DFT results

Calculations on CH3N(CH2)CH2CH2N(CH3)CH3 adsorbed on (110)-oriented, Al/Co-terminated CoAl after prior adsorption of 4.4 AlCl per nm² (periodic surface cell of 0.91 square nanometres) with rev-vdW-DF2 yield a C-C bond length within the adsorbate of 1.53 Å.